Simulation summary

2H-MoTe₂:Nb (P63/mmc, [Nb] = 5.4×10²⁰ cm⁻³, 4.17% of Mo sites), bulk layered material, ordered neutral dopants, lattice constants fixed at pristine r2SCAN+rVV10 values, SOC neglected
functional: r²SCAN on r²SCAN+rVV10 geometries
remark: the same calculation in HSE06 missed its lab check
optical effective mass along c of the undoped host in the rigid-band approximation at the same hole concentration: 2.08 m₀
m_opt,⊥c of the pristine host under rigid-band hole doping to the same carrier concentration: 1.04 m₀

tin-doped Ga₂O₃ in the α (R-3c) phase (Sn on 6.25% of Ga sites, 2.6×10²¹ Sn atoms per cm³), periodically repeated neutral dopants, lattice constants fixed at the undoped r2SCAN values, no SOC
functional: r2SCAN
remark: the same calculation in HSE06 missed its lab check
optical effective mass along the c axis (undoped host, rigid bands, same electron concentration): 0.563 m₀
optical effective mass perpendicular to the c axis (undoped host, rigid bands, same electron concentration): 0.526 m₀

ZnO (space group P63mc) doped with 1.2×10²¹ cm⁻³ V (2.78% of the Zn sublattice), periodically repeated neutral dopants, lattice constants fixed at the undoped r2SCAN values, no SOC
functional: TASK on r²SCAN geometries
remark: the same calculation in HSE06 missed its lab check
optical effective mass along the c axis (undoped host, rigid bands, same electron concentration): 0.447 m₀
optical effective mass perpendicular to the c axis (undoped host, rigid bands, same electron concentration): 0.467 m₀

hydrogen-doped Ga₂O₃ in the α (R-3c) phase (H on 2.08% of O sites, 1.3×10²¹ H atoms per cm³), periodically repeated neutral dopants, lattice constants fixed at the undoped r2SCAN values, no SOC
functional: r2SCAN
remark: the same calculation in HSE06 missed its lab check
optical effective mass along the c axis (undoped host, rigid bands, same electron concentration): 0.454 m₀
optical effective mass perpendicular to the c axis (undoped host, rigid bands, same electron concentration): 0.431 m₀

As-doped Si₃Ge (P-4m2, 1.04% of Si sites substituted, 3.8×10²⁰ cm⁻³), ordered alloy, periodic neutral dopants, site beside 2 Si and 2 Ge, undoped r2SCAN lattice, site symmetry mm2, no SOC
functional: r2SCAN
remark: the same calculation in HSE06 missed its lab check; another form is close in energy, and other methods may prefer it
optical effective mass along the c axis (undoped host, rigid bands, same electron concentration): 0.362 m₀
optical effective mass perpendicular to the c axis (undoped host, rigid bands, same electron concentration): 0.479 m₀

hexagonal InN (P63mc) in which Si substitutes for 2.78% of the In (dopant concentration 8.9×10²⁰ cm⁻³), periodically repeated neutral dopants, lattice constants fixed at the undoped r2SCAN values, no SOC
functional: r2SCAN
remark: the same calculation in HSE06 missed its lab check
optical effective mass along the c axis (undoped host, rigid bands, same electron concentration): 0.402 m₀
optical effective mass perpendicular to the c axis (undoped host, rigid bands, same electron concentration): 0.440 m₀

R3m γ-InSe with 6.25% Si_In (Si concentration 1.1×10²¹ cm⁻³), bulk, supercell with neutral dopants, site next to 3 Se and 1 In in the upper (+z) half-layer, fixed undoped r2SCAN+rVV10 lattice, Wyckoff site symmetry 3m, spin-orbit coupling omitted
functional: HSE06 on r²SCAN+rVV10 geometries
remark: this method missed its lab check; another form is close in energy, and other methods may prefer it
optical effective mass along the c axis (undoped host, rigid bands, same electron concentration): 0.408 m₀
optical effective mass perpendicular to the c axis (undoped host, rigid bands, same electron concentration): 0.379 m₀

GaAlAs2 (P-4m2) with S on 1.56% of the As sites (3.4×10²⁰ cm⁻³), ordered alloy, periodic array of neutral dopants, at the undoped r2SCAN lattice, no spin-orbit coupling
functional: LAK on r²SCAN geometries
remark: the same calculation in HSE06 missed its lab check
optical effective mass along the c axis (undoped host, rigid bands, same electron concentration): 0.362 m₀
optical effective mass perpendicular to the c axis (undoped host, rigid bands, same electron concentration): 0.290 m₀

2H-WSe₂:P (P63/mmc, [P] = 6.7×10²⁰ cm⁻³, 2.08% of Se sites), bulk layered material, ordered neutral dopants, lattice constants fixed at pristine r2SCAN+rVV10 values, SOC neglected
functional: LAK on r²SCAN+rVV10 geometries
remark: the same calculation in HSE06 missed its lab check
optical effective mass along c of the undoped host in the rigid-band approximation at the same hole concentration: 1.14 m₀
m_opt,⊥c of the pristine host under rigid-band hole doping to the same carrier concentration: 0.730 m₀

Zn₂SnO₄ (P₄₁₂₂) doped to 1.5×10²¹ cm⁻³ with Hf on the Zn sublattice (6.25% of sites), charge-neutral periodic doping, site bonded to 6 oxygen atoms, cell fixed to the undoped r2SCAN lattice, dopant site symmetry 2, no spin-orbit interaction
functional: TASK on r²SCAN geometries
remark: the same calculation in HSE06 missed its lab check; another form is close in energy, and other methods may prefer it
optical effective mass along the c axis (undoped host, rigid bands, same electron concentration): 0.599 m₀
optical effective mass perpendicular to the c axis (undoped host, rigid bands, same electron concentration): 0.630 m₀